Calculated properties

Within r²SCAN, Ge1 In1 Sb1 Te4 in Pnma, No. 62 is found to have a theoretical density of 5.89 g/cm3, an energy relative to competing phases of 55 meV atom⁻¹ and a cohesive energy of 2.73 eV atom⁻¹. When Ge1 In1 Sb1 Te4 (trigonal) is measured, the density is 6.4722 g/cm³ (X-ray density from lattice parameters).
Within r²SCAN, LuPtSn in F-43m is found to have a theoretical density of 11.65 g/cm3, an energy relative to competing phases of 12 meV atom⁻¹, a cohesive energy of 5.51 eV atom⁻¹ and an electronic density of states at the Fermi level N(EF) of 0.82 per eV per atom.